{"formula": "RbZnP", "sg": "P-6m2", "case": "(11-20) surface, 10.1 Å film", "xc": "r2SCAN", "ionization energy [eV]": 3.54}
{"formula": "RbMgCrBr6", "sg": "P312", "case": "(11-20) surface, 13.3 Å film", "xc": "HISS", "ionization energy [eV]": 7.98}
{"formula": "CaGe2P2", "sg": "R-3m", "case": "two-dimensional crystal, 1 layer", "xc": "TM", "ionization energy [eV]": 4.82}
{"formula": "SrBe2PAs", "sg": "I4mm", "case": "(100) surface, 7.4 Å film", "xc": "r2SCAN", "remark": "doubtful: the cells may differ in a second way, such as a distortion that only some of them made, so their differences needn't come from the stated change", "ionization energy [eV]": 4.53}
{"formula": "Al2Si2O7", "case": "(010)-oriented film, about 12 Å thick (on the ordered crystal's own axes), with Sc for the outermost Al", "xc": "r2SCAN", "ionization energy [eV]": 5.77}
{"formula": "Sc2InAlN4", "sg": "P4/mmm", "case": "(110) surface, 11.1 Å film", "xc": "PBEsol", "ionization energy [eV]": 3.94}
{"formula": "NaLuSe2", "sg": "R-3m", "case": "(11-20) surface, 10.0 Å film", "xc": "LDA", "ionization energy [eV]": 4.93}
{"formula": "beta-TeI", "case": "two-dimensional crystal, 1 layer", "xc": "HISS", "ionization energy [eV]": 6.70}
{"formula": "Sr2ZnPBi(010) surface", "sg": "P21/m", "case": "4.5 Å film", "xc": "HSE06", "ionization energy [eV]": 4.33}
{"formula": "PtHfS3Se", "case": "point defect P_Se in a sheet, 25% P", "xc": "LDA", "remark": "doubtful", "ionization energy [eV]": 6.18}
{"formula": "LaCO(010) surface", "sg": "C2/m", "case": "7.9 Å film", "xc": "r2SCAN", "ionization energy [eV]": 4.75}
{"formula": "Zn3Cd2Se5(100) surface", "sg": "I-4m2", "case": "4.1 Å film", "xc": "PBEsol", "ionization energy [eV]": 5.59}
{"formula": "Al3In2P3As2(100) surface", "sg": "Imm2", "case": "8.1 Å film", "xc": "HSE06", "ionization energy [eV]": 5.80}
{"formula": "W2HfO8", "sg": "P-3m1", "case": "two-dimensional crystal, 3 layers", "xc": "HISS", "ionization energy [eV]": 10.94}
{"formula": "Bi2Ba4O(100) surface", "sg": "I4mm", "case": "10.4 Å film", "xc": "HISS", "ionization energy [eV]": 2.48}
{"formula": "Zn3Hg2Se4Te(010) surface", "sg": "Imm2", "case": "8.4 Å film", "xc": "HSE06", "ionization energy [eV]": 5.28}
{"formula": "RbBS3(001) surface", "sg": "P21/c", "case": "5.6 Å film", "xc": "r2SCAN+D3(BJ)", "ionization energy [eV]": 4.95}
{"formula": "Sc2Te3", "sg": "C2/c", "case": "(010) surface, 6.1 Å film", "xc": "HSE06", "ionization energy [eV]": 5.30}
{"formula": "NdSeF", "sg": "P4/nmm", "case": "(100) surface, 4.0 Å film", "xc": "TM", "ionization energy [eV]": 6.19}
{"formula": "Bi2O2Se(100) surface", "sg": "C2/c", "case": "16.5 Å film", "xc": "vdW-DF2", "ionization energy [eV]": 4.62, "expt.": "Bi2O2Se (I4/mmm): ionisation energy = 5.1 eV (n-type, valence band level)"}
{"formula": "ZrP2O6F2", "case": "point defect V_O⁰ in a sheet, 33-atom cell", "xc": "HSE06", "remark": "doubtful", "ionization energy [eV]": 8.31}
{"formula": "InScSe2(11-20) surface", "sg": "R3m", "case": "9.6 Å film", "xc": "HSE06", "ionization energy [eV]": 4.99}
{"formula": "Al5NAs4(010) surface", "sg": "Cm", "case": "3.8 Å film", "xc": "LDA", "ionization energy [eV]": 5.65}
{"formula": "BiLaO3(010) surface", "sg": "P21/c", "case": "12.7 Å film", "xc": "PBEsol", "remark": "doubtful: the cells may differ in a second way, such as a distortion that only some of them made, so their differences needn't come from the stated change", "ionization energy [eV]": 4.86}